According to r²SCAN+D4, Al4GaSb5(1 0 0) surface (Imm2) (4.3 Å thick layer) (remark: doubtful: it includes the strain energy of another functional's geometry) has a surface energy of 0.60 J/m2.